Crystal	Case	Functional	Remark	Result
carbon-bridged OSG (SiCOH) with bridging CH$_{2}$:O = 1:3 (model Si$_{32}$C$_{16}$O$_{48}$H$_{32}$)	one NH3 molecule, at the bottleneck in one periodic cell, closest contact 1.93 Å between H of the gas and H of the glass, opening centred 1.92 Å from the nearest atom of the undisturbed structure	transition-state theory on r2SCAN+rVV10	not checked against measurements; the glass is a bond-switching model; may hold only below about 10^4 Pa; a lower path may be missing; the top is approximate, as no saddle converged; uncertain by an order of magnitude or more; a real film may be far more permeable	log_10 of the 25 °C dilute-gas permeability through that cell, expressed in mol s⁻¹ m⁻¹ Pa⁻¹ -28.5
hydrogenated amorphous silicon, with 10% H (modelled as H12Si108)	one HCl molecule, at one cell's bottleneck, in a ring of 11 Si atoms, centred 1.25 Å from the nearest atom of the undisturbed glass, closest contact H to H 1.99 Å	transition-state theory on r2SCAN+rVV10	not checked against measurements; a learned potential made the glass; for the intact gas, which may also react with the glass; uncertain by an order of magnitude or more; a real film may be far more permeable	log_10 of the 25 °C dilute-gas permeability through that cell, expressed in mol s⁻¹ m⁻¹ Pa⁻¹ -65.3; log_10 of the 200 °C dilute-gas permeability through that cell, expressed in mol s⁻¹ m⁻¹ Pa⁻¹ -46.9; log_10 of the 400 °C dilute-gas permeability through that cell, expressed in mol s⁻¹ m⁻¹ Pa⁻¹ -37.6